Simulation summary

When cubic SrTiO3(110) contacted by cubic NiAl(110) is calculated with r²SCAN+rVV10 with HSE06 band edges (remark: this method failed a lab check: a barrier's change between two metals on one substrate), the n-type Schottky barrier is 0.141 eV and the p-type Schottky barrier is 3.19 eV. We ran r²SCAN+rVV10 with HSE06 band edges on orthorhombic FeP2(101) contacted by fcc Al(100) (remark: this method failed a lab check: a barrier's change between two metals on one substrate) and found that its n-type Schottky barrier is 0.400 eV and its p-type Schottky barrier is 1.21 eV.